According to r2SCAN+rVV10, CsK2Hg2Br7 (I4/mmm) has a formation enthalpy of -1.26 eV per atom.

According to r2SCAN+U, AgPuO(PO4) (C2/c) has a formation enthalpy of -2.49 eV per atom.

According to r2SCAN, Sr2Au4Ge3Bi (P-4m2) has a formation enthalpy of -0.49 eV per atom.

At the r2SCAN+rVV10 level, RbGe2Cl5 (Cmcm) shows a formation enthalpy of -1.29 eV per atom.

According to r2SCAN+rVV10, Rb2BaPbSb2 (Pmc21) has a formation enthalpy of -0.73 eV per atom.

At the r2SCAN level, CsCl-type LiPd (Pm-3m) shows a formation enthalpy of -0.39 eV per atom.

According to r2SCAN, Sc6NiGa5 (Cmmm) has a formation enthalpy of -0.61 eV per atom.

At the r2SCAN+U level, Bi5Cu2O12 (C2/m) shows a formation enthalpy of -1.01 eV per atom.

At the r2SCAN+rVV10 level, TaC10N2H10Cl4 (C2/m) shows a formation enthalpy of -0.34 eV per atom.

At the r2SCAN level, CaZr(AsO4)2 (I-4m2) shows a formation enthalpy of -2.38 eV per atom.

At the r2SCAN level, Y2Fe2Ni15 (R-3m) shows a formation enthalpy of -0.19 eV per atom.

At the r2SCAN+rVV10 level, strontium bromoiodide (C2/m) shows a formation enthalpy of -2.14 eV per atom.